Calculated properties

Within rev-vdW-DF2, Se$_{6}$TaW$_{2}$ (Cm) (at the lattice parameters of W$_{2}$VSe$_{6}$) is found to have a density of states within about 0.2 eV of the Fermi energy of 0.410 states/eV per atom. Al$_{4}$BN$_{4}$P (R3m) (at 1 GPa) was studied in PBEsol, where its density of states within about 0.2 eV of the Fermi energy equals 0.143 states/eV per atom. Within HSEsol, AsBaMn (P4/nmm) (at 4.5 GPa) (remark: doubtful: it relaxed to a cell whose proportions differ from the given one's by over 8%) is found to have a density of states within about 0.2 eV of the Fermi energy of 0.390 states/eV per atom, a spin polarisation of the electronic states near the Fermi level of -82.83 %, an elastic stiffness coefficient c$_{11}$ of 105.6 GPa, an elastic stiffness coefficient c$_{12}$ of 23.86 GPa, an elastic stiffness coefficient c$_{13}$ of 32.31 GPa and an elastic stiffness coefficient c$_{33}$ of 83.00 GPa. Cu3InSn3Bi (Pmm2) (on the lattice of Au3InSn3Bi) was studied in PBEsol (remark: doubtful: a control may not isolate what it is meant to, or may not be quite as described), where its density of states within about 0.2 eV of the Fermi energy equals 0.537 states/eV per atom. Cl$_{6}$CoRh (R$\bar{3}$) was studied in r2SCAN+SOC, where its density of states within about 0.2 eV of the Fermi energy equals 0.632 states/eV per atom, its largest local spin magnetic moment μ$_{spin}$ equals 2.627 μB and its largest orbital moment magnitude on any atom equals 0.084 μB. Mo$_{3}$Ta (Immm) (+2% [001] uniaxial strain) was studied in vdW-DF3-opt1, where its density of states within about 0.2 eV of the Fermi energy equals 0.497 states/eV per atom and its mean Fermi speed equals 7.259 10⁵ m/s. Within HSE06, Cd$_{2}$Ge$_{3}$ (C2/m) is found to have a density of states within about 0.2 eV of the Fermi energy of 0.382 states/eV per atom. MnIr2Sn (Fm-3m) was studied in PBEsol+SOC, where its density of states within about 0.2 eV of the Fermi energy equals 0.553 states/eV per atom, its largest local spin magnetic moment μ$_{spin}$ equals 3.683 μB and its largest orbital moment magnitude on any atom equals 0.053 μB. Bi$_{2}$S$_{4}$Sc (R$\bar{3}$m) (at the lattice parameters of ScBi$_{2}$Se$_{4}$) was studied in rVV10 (remark: doubtful: a control may not isolate what it is meant to, or may not be quite as described), where its density of states within about 0.2 eV of the Fermi energy equals 0.730 states/eV per atom. CoNi$_{4}$Si$_{3}$Y$_{2}$ (P$\bar{4}$m2) (at 2 GPa) was studied in PBEsol, where its density of states within about 0.2 eV of the Fermi energy equals 0.825 states/eV per atom, its spin polarisation of the electronic states near the Fermi level equals -20.68 %, its largest local spin magnetic moment μ$_{spin}$ equals 1.463 μB, its E$_{MCA}$ (positive: easy axis, negative: easy plane) equals -0.040 meV atom⁻¹, its magnetocrystalline anisotropy energy density (positive for an easy axis) equals -0.456 MJ/m³ and its atomic orbital magnetic moment (most magnetic element) equals 0.100 μB. Within HSE06, Nb5W4Mo (P4/mmm) is found to have a density of states within about 0.2 eV of the Fermi energy of 0.597 states/eV per atom, a Hill shear modulus of 57.83 GPa, a Young's modulus (Voigt–Reuss–Hill average) of 161.0 GPa, an elastic stiffness coefficient c$_{11}$ of 393.9 GPa, an elastic stiffness coefficient c$_{12}$ of 182.0 GPa and an elastic stiffness coefficient c$_{13}$ of 174.0 GPa. Within r2SCAN, Ga$_{2}$GeRh$_{2}$ (P$\bar{3}$m1) (remark: doubtful: the average over energy may be far from the value at the Fermi level itself, and can even change the other way) is found to have a density of states within about 0.2 eV of the Fermi energy of 0.468 states/eV per atom. Within PBEsol+D3, bromine (Br) (I4/mmm) is found to have a density of states within about 0.2 eV of the Fermi energy of 0.433 states/eV per atom and a mean Fermi speed of 12.62 10⁵ m/s. MoPd (Pmma) was studied in PBEsol, where its density of states within about 0.2 eV of the Fermi energy equals 0.821 states/eV per atom and its mean Fermi speed equals 3.618 10⁵ m/s. Within r2SCAN+SOC, Co$_{5}$Pd (P$\bar{3}$m1) is found to have a density of states within about 0.2 eV of the Fermi energy of 0.778 states/eV per atom, a largest local spin magnetic moment μ$_{spin}$ of 1.938 μB and a largest orbital moment magnitude on any atom of 0.078 μB. Within HSE06, Nb$_{2}$PtW (Amm2) (at the lattice parameters of WMo$_{2}$Pt) (remark: doubtful: a control may not isolate what it is meant to, or may not be quite as described) is found to have a density of states within about 0.2 eV of the Fermi energy of 0.609 states/eV per atom. CoGaAl (P42/mmc) (+2% uniaxial strain along [001]) was studied in PBEsol, where its density of states within about 0.2 eV of the Fermi energy equals 0.523 states/eV per atom, its total energy per atom referenced to zero strain equals 5.029 meV atom⁻¹ and its σ (uniaxial, tension positive) equals 5.431 GPa. Au$_{2}$Li (Fd$\bar{3}$m) (at the lattice parameters of LiPt$_{2}$) was studied in LDA, where its density of states within about 0.2 eV of the Fermi energy equals 0.236 states/eV per atom. Within PBEsol, AlLaZn (P6$_{3}$mc) (at the lattice parameters of LaZnIn) is found to have a density of states within about 0.2 eV of the Fermi energy of 0.266 states/eV per atom. Within r2SCAN+rVV10, Hf$_{2}$Se$_{6}$V (P$\bar{3}$1m) is found to have a density of states within about 0.2 eV of the Fermi energy of 0.345 states/eV per atom, a spin polarisation of the electronic states near the Fermi level of 66.46 % and a largest local spin magnetic moment μ$_{spin}$ of 1.508 μB. LaYSbBi (R3m) (-1% uniaxial strain along [11-20]) was studied in BEEF-vdW, where its density of states within about 0.2 eV of the Fermi energy equals 0.149 states/eV per atom. Pt$_{3}$V$_{2}$ (Immm) (at 3 GPa) was studied in LDA, where its density of states within about 0.2 eV of the Fermi energy equals 0.829 states/eV per atom. Within HSE06, OSc$_{2}$Zn (R$\bar{3}$m) (at the lattice parameters of MgSc$_{2}$O) is found to have a density of states within about 0.2 eV of the Fermi energy of 0.525 states/eV per atom, a mean Fermi speed of 4.290 10⁵ m/s, a Hill shear modulus of 45.74 GPa, a Young's modulus (Voigt–Reuss–Hill average) of 108.1 GPa, an elastic stiffness coefficient c$_{11}$ of 152.2 GPa and an elastic stiffness coefficient c$_{12}$ of 32.60 GPa. Within LDA, Co$_{2}$Ir$_{3}$Mo (C2/m) is found to have a density of states within about 0.2 eV of the Fermi energy of 1.173 states/eV per atom, a spin polarisation of the electronic states near the Fermi level of -12.66 % and a largest local spin magnetic moment μ$_{spin}$ of 0.697 μB. Within vdW-DF-cx, PSe$_{2}$Sn$_{2}$ (R$\bar{3}$m) (-1.6% [11$\bar{2}$0] uniaxial strain) is found to have a density of states within about 0.2 eV of the Fermi energy of 0.232 states/eV per atom. Within rev-vdW-DF2, Ir$_{3}$MoTi$_{4}$ (I4/mmm) is found to have a density of states within about 0.2 eV of the Fermi energy of 0.566 states/eV per atom. Within LDA, ReTiS3Se (R3m, No. 160) is found to have a density of states within about 0.2 eV of the Fermi energy of 0.791 states/eV per atom and a largest local spin magnetic moment μ$_{spin}$ of 0.001 μB. Within OFR2, Al$_{4}$Ge$_{2}$PtSc$_{2}$ (I4/mmm) is found to have a density of states within about 0.2 eV of the Fermi energy of 0.391 states/eV per atom. Within OFR2, LiPt$_{3}$ (Pm$\bar{3}$m) (at the lattice parameters of ErPt$_{3}$) (remark: doubtful) is found to have a density of states within about 0.2 eV of the Fermi energy of 0.774 states/eV per atom and a mean Fermi speed of 4.082 10⁵ m/s. Hf4GaGeC2 (P-6m2) was studied in OFR2, where its density of states within about 0.2 eV of the Fermi energy equals 0.336 states/eV per atom. Within MVS, Ge$_{2}$NiRuSm (I$\bar{4}$m2) (at 1.5 GPa) is found to have a density of states within about 0.2 eV of the Fermi energy of 1.176 states/eV per atom, a spin polarisation of the electronic states near the Fermi level of 64.26 % and a largest local spin magnetic moment μ$_{spin}$ of 5.342 μB. V2CAs2 (R-3m) (-1.5% biaxial strain in the (0001) plane) was studied in N12 (remark: doubtful: the average over energy may be far from the value at the Fermi level itself, and can even change the other way), where its density of states within about 0.2 eV of the Fermi energy equals 0.758 states/eV per atom.